With r²SCAN+rVV10, we obtain for monoclinic C10H8O6Pb (space group C2/c) a carbon 2p occupation number per atom of 2.6, an occupied C 2p band centre relative to the VBM of -4.64 eV, an oxygen 2p occupation number per atom of 4.7 and an occupied O 2p band centre relative to the VBM of -3.18 eV.

With DFT-r2SCAN, we obtain for B2 TiFe a DOS at the Fermi level of 0.19 per eV per atom.

With DFT-r2SCAN, we obtain for tetragonal Pt7GaGe2Bi2 (space group I4/mmm) an ε″ (interband, 3 eV) of 14 and an ε″ (interband, 5 eV) of 6.3.

Calculations on triclinic Cu5O4(AsO4)2 (space group P-1) with DFT-r2SCAN yield a m*_DOS (electrons) of 3.6 m0, a CB effective density of states at 300 K of 1.7e+20 cm⁻³, a spacing of the two lowest conduction bands in the spin channel of the CBM of 0.09 eV, a hole eff. mass of 7.5 m0, a mdh* of 9.0 m0 and an effective DOS Nv (T = 300 K) of 6.7e+20 cm⁻³.

With r²SCAN+U, we obtain for Li2MgVF6 (space group R3) a NN Li–F separation of 1.89 Å, a NN Mg–F separation of 1.97 Å and a NN V–F separation of 2.08 Å.

Calculations on monoclinic ScAm2NbO6 (space group P2_1/c) with DFT-r2SCAN yield a m*_DOS (electrons) of 1.2 m0, a CB effective density of states at 300 K of 3.4e+19 cm⁻³, a spacing of the two lowest conduction bands in the spin channel of the CBM of 0.04 eV, a hole eff. mass of 9.3 m0, a mdh* of 11 m0 and an effective DOS Nv (T = 300 K) of 8.7e+20 cm⁻³.

Calculations on rhombohedral RuPd2Pt2 (space group R-3m) with DFT-r2SCAN yield a plasma frequency ωp of 6.23 eV, an rms Fermi velocity ⟨v_F²⟩^(1/2) of 3.86 ×10⁵ m/s, a ρ·λ of 5.72 ×10⁻¹⁶ Ω m², a smallest intraband plasma frequency of 5.07 eV, a maximum plasma frequency of 6.74 eV and an electrical resistivity times electron mean free path (ρ·λ) for transport along the best axis of 4.86 ×10⁻¹⁶ Ω m².

Calculations on recoil-free γ-ray resonance absorption by iridium-193 in orthorhombic Y2IrSi3 (space group Fmmm) with DFT-r2SCAN yield an Ir Mössbauer isomer shift with respect to iridium metal of 0.66 mm/s.